compound, symmetry, lab value, theory, remark, ΔHf [eV per atom]
Sc2As, No. 189, -, LAK, -, -0.95
ZrCu2Sn2, I4/mmm, -, r2SCAN, -, -0.04
B4N2PAs, R3m, -, TM, doubtful: it includes the strain energy of another functional's geometry, -0.12
Tl4As3Bi, P-43m, -, GAM, -, 0.22
Y2PtO2, No. 139, -, MS2, doubtful: it includes the strain energy of another functional's geometry, -2.66
indium arsenate, No. 88, "InAsO4 (phase not stated): formation enthalpy = -233.8 kcal/mol, or -1.69 eV/atom (298 K)", LDA, -, -1.66
YTlPbI6, No. 149, -, r2SCAN+SOC, -, -1.25
Hf4Ta4SiGe3, No. 38, -, LDA, doubtful: it includes the strain energy of another functional's geometry, -0.64
Cd4SnTe5, No. 166, -, LDA, -, -0.27
Cs2MgCdAsP, No. 24, -, PET-MAD-S 1.6 (machine-learned potential), -, -0.67
AlIn2B2As5, No. 8, -, PET-MAD-S 1.6 (machine-learned potential), -, -0.11
GdRbO2, R-3m, -, HSE06, -, -2.44
YGaCO, No. 166, -, PBEsol, -, -1.40
Mn5Ge, Cmmm, -, optB86b-vdW, doubtful: it includes the strain energy of another functional's geometry, -0.08
LuIr4Au, No. 216, -, MACE-MPA-0 (machine-learned potential), -, -0.26
Cd2YAsO6, R3, -, PBEsol, -, -1.83
Ga4P3Sb, No. 156, -, rMS-RPBEl, -, -0.27
NaMg2InS4, No. 121, -, PET-OMAD-S (machine-learned potential), -, -1.12
Ru2Ni, No. 139, -, vdW-DF-C09, -, 0.13
LaGeAl, No. 194, -, optPBE-vdW, -, -0.71
WRu, No. 51, -, RPA@r2SCAN, doubtful: it includes the strain energy of another functional's geometry, 0.09
NbCu2Al, No. 194, -, r2SCAN+D3(BJ)-ATM, -, -0.11
Al4As3Bi, P-43m, -, r2SCAN, -, -0.42
RbInO2, No. 166, -, PBEsol+D3, -, -1.76